DFT results

Compound; Space group; Case; Method; Remark; Result
amorphous InGaZnO4 (a-InGaZnO4); -; "O atom (bonded to 2 In, 1 Ga and 1 Zn; 3.86 Å from the defect) at an O vacancy holding two H (charge +2; as one H on metal and a hydroxyl; the missing O was bonded to 2 In, 1 Ga and 1 Zn; nearest metals In at 2.0 Å, Zn at 2.1 Å, Ga at 2.3 Å, In at 2.8 Å and Zn at 3.2 Å)"; LAK on r²SCAN geometries; "such values missed their lab check; a learned potential made the glass"; C_Q (e²qQ/h) of ¹⁷O -2.40 MHz
Al(C2H5)3 adsorbed on Al-terminated θ-CuAl2(001) precovered with 21.9 Cu per nm²; -; 1.46 nm² cell; rev-vdW-DF2; "the surface itself rearranges; the layer rearranges into a lower form than its reference; an adsorbed state may be short-lived; the layer has a lower arrangement that the search missed; the layer is metastable"; "nearest-neighbour Al_ads–Cu_surf distance 2.40 Å; nearest-neighbour C_ads–Cu_surf distance 2.11 Å; r_max(Al–C), adsorbate-internal bonds 2.18 Å; C–C bond distance in the adsorbate 1.54 Å"
AuAl; P21/m; Au on Al's site, the 2e Al site whose nearest neighbor is Au at 2.59 Å, cell with β = 92°; r²SCAN + dilute-defect thermodynamics; not checked against measurements; effective energy of formation of the defect at low temperature, stoichiometric crystal 1.07 eV
gas-phase dissociative electron attachment e⁻ + Ru(acac) → Ru⁻ + acac; -; acac: acetylacetonato; CCSD(T)//ωB97X-D3(BJ); "not checked against measurements; a ground state's spin is unsure; an atom's spin-orbit lowering may be too small"; Eth (thermochemical, 0 K) 2.29 eV
non-crystalline Al2O3 with 7.2 surface OH groups per square nanometer; -; "reaction O-H* + MoO2Cl2 → O-MoO2Cl* + HCl at a full inhibitor layer of 1,3-diisopropylimidazol-2-ylidene (bound by IiPr → IiPr*; 0.9 per nm²), 1.11 nm² surface unit cell"; ωB97M-V//r²SCAN+rVV10; "not checked against measurements; one patch of a glass that a learned potential made; the slab has a lower form"; "apparent barrier (transition state vs. separated reactants) -0.88 eV; ETS − EIS, with the adsorbed state as initial state (IS) 0.86 eV; ΔE_rxn (separated reactants → adsorbed products) -1.63 eV; reaction energy between isolated reactants and isolated products -1.01 eV"
Au2Al; Pnma, #62; DFT-r2SCAN optimised structure, b0 < a0 < c0; LAK + Boltzmann transport with a constant relaxation time; the same calculation in r2SCAN missed its lab check on Hall coefficients for a constant mean free path; "initial slope dρ_H/dB of the ordinary Hall resistivity for B ∥ a at 295 K (negative if electron-like) 0.920 ×10⁻¹⁰ m³/C; ordinary Hall coefficient R0 at 295 K in a weak field parallel to b (negative for electron-like carriers) 0.362 ×10⁻¹⁰ m³/C; ordinary Hall coefficient R0 in the low-field limit (T = 295 K, H ∥ c, negative for electrons) 2.70 ×10⁻¹⁰ m³/C; ordinary Hall coefficient R0 in the weak-field limit at 295 K, averaged over directions (negative for electron-like carriers) 1.33 ×10⁻¹⁰ m³/C"
carbon; Fd-3m, #227; substitutional F atom (FC), charge -2, spin 1/2, about Cs symmetry, nucleus: C with 4 C at 1.46 to 1.55 Å, 1.46 Å from the atom with the most spin; r²SCAN on HSE06 geometries; in a test radical the isotropic part was over 25% off the all-electron value; "isotropic ¹³C hyperfine coupling constant -25.5 MHz; b(¹³C) (where A∥ = a + 2b) 1.12 MHz"
gaseous Mg(NMe2)(OH); -; name: (dimethylamido)(hydroxo)magnesium; CCSD(T)//ωB97X-D3(BJ); not checked against measurements; "vertical ionization potential 7.66 eV; AEA 0.40 eV; negative-ion vertical detachment energy 1.02 eV"
gas-phase reaction BMe2(NEt2) → BMe2 + NEt2; -; -; PBE0-D3(BJ); -; "d_reactant(B-N), leaving ligand 1.403 Å; total WMBO to the leaving ligand 1.35; relaxed bond force constant k_relaxed for the bond that dissociates 617 N/m; QTAIM charge of the leaving ligand in the reactant -0.71 e; vertical bond dissociation energy, electronic energy only 540 kJ mol⁻¹"
tungsten; Im-3m, #229; unsupported Ø 1.27 nm nanowire with [100] axial orientation, made, periodic cell of 25 atoms, current parallel to the wire, at 300 K; PBEsol + non-self-consistent spin-orbit coupling on rescaled r²SCAN geometries; not checked against measurements; "ballistic conductance 17.2 G₀; Sharvin conductance per unit cross section GSh/A 1.07 ×10¹⁵ S/m²; Sharvin conductance per unit area relative to the bulk value 1.20; conductivity relative to bulk at the same constant relaxation time 0.792"
Ru(PF2) on the (0001) surface of ruthenium; -; -; optB88-vdW//rev-vdW-DF2; the same calculation in rev-vdW-DF2 missed its lab check; formation energy relative to Ru(s), HF(g), PH3(g) and H2(g) -1.49 eV
Mo3Al; Pm-3n; free-standing 0.75 nm thick (111) film, 11 atomic layers, both faces Al-terminated, 300 K, current along [1-21]; DFT (r2SCAN); "not checked against measurements; very sensitive to the Fermi level"; "ballistic-limit G/W (chemical potential shift Δμ = -0.2 eV) 2.62 G₀/nm; ballistic-limit G/W (chemical potential shift Δμ = -0.1 eV) 2.36 G₀/nm; ballistic-limit G/W (chemical potential shift Δμ = +0.1 eV) 2.98 G₀/nm; ballistic-limit G/W (chemical potential shift Δμ = +0.2 eV) 2.74 G₀/nm"